Within B3LYP-D4/C-PCM with 12 explicit outer waters, [VO(OH)3](aq) (singlet with a tetrahedral ligand arrangement) is found to have a mean bond length from V to oxo of 1.593 Å, a mean bond length from V to hydroxide of 1.762 Å, a mean number of hydrogen bonds donated to the outer waters of 3 and a mean number of hydrogen bonds accepted from the outer waters of 4.